DFT results

| formula | space group | case | theory | remark | result | experimental value |
|---|---|---|---|---|---|---|
| triclinic Al1 Br4 Tl1 | P-1, triclinic | - | rev-vdW-DF2 | - | lattice constant a 3.805 Å; b-axis length 6.412 Å; lattice constant c 8.222 Å; ρ 5.128 g cm⁻³; mean distance to the closest neighbouring atom 2.638 Å; avg. distance from Tl to its 6 NNs 3.334 Å | - |
| Zr2TiN3 | I4/mmm | (001) surface, 6.8 Å film | r²SCAN+rVV10 | doubtful: it includes the strain energy of another functional's geometry | E_surf 1.6 J/m2 | - |
| orthorhombic O4 V1 W1 | Cmmm, orthorhombic | - | WC | doubtful: it includes the strain energy of another functional's geometry | formation energy -2.3 eV per atom | - |
| trigonal ordered In0.5Al0.5P0.5As0.5(11-20) slab | P3m1, trigonal | 8.2 Å thick | DFT-HSE06 | - | computed band-gap energy 2.3 eV | - |
| beta-FeB(010) slab | Pnma, orthorhombic | 5.9 Å thick | DFT-r2SCAN | - | computed band-gap energy 0.0 eV | bulk FeB (Pnma): band gap 0 eV (a metal, no gap) |
| monoclinic ordered Ge0.5Si0.5O2 | C2/m, monoclinic | - | SevenNet-0 (machine-learned potential) | - | formation energy -2.1 eV per atom | - |
| trigonal Pb1 Se1 Sn2 Te2(11-20) slab | P3m1, trigonal | 8.8 Å thick | HSE06@PBE | - | computed band-gap energy 1.0 eV | - |
| NaLi2PS4 | I-4 | As substituting for S, 1 in 16 | HSE06@PBE | doubtful | computed largest spacing between adjacent energy levels near the Fermi level 1.295 eV | - |